Simulation summary

According to HSE06, La3Ag3In (P-1) has a mean density of states in a window of roughly ±0.4 eV centred on EF of 0.844 states/eV per atom.
According to HSE06, Cd substituting for Zn in Mg5Ag2Zn (Pbam) (1 in 4) has a mean density of states in a window of roughly ±0.4 eV centred on EF of 0.258 states/eV per atom.
According to HSE12s, Nb_{V} (8-fold site) in Sn1 V7 (I4/mmm) (1 of 28 replaced) has a mean density of states in a window of roughly ±0.4 eV centred on EF of 0.781 states/eV per atom.
At the LDA level, neutral v_{Zr} in Al1 As1 Zr4 (P4/mcc) (simulation box of 24 atoms) shows a mean density of states in a window of roughly ±0.4 eV centred on EF of 0.883 states/eV per atom.
At the r²SCAN level, Ag4 Al3 Co1 (Pmm2) shows a mean density of states in a window of roughly ±0.4 eV centred on EF of 0.416 states/eV per atom.
At the TM level, B1 N2 Ti4 (Cmcm) shows a mean density of states in a window of roughly ±0.4 eV centred on EF of 0.472 states/eV per atom.
According to r2SCAN+SOC, Pd6Au2Ag (C2/m) has a mean density of states in a window of roughly ±0.4 eV centred on EF of 1.145 states/eV per atom.
According to SOGGA11, Zn_{Sn} in Nb1 Ni1 Sn1 (P6_3/mmc) (1 of 12 replaced) has a mean density of states in a window of roughly ±0.4 eV centred on EF of 0.959 states/eV per atom.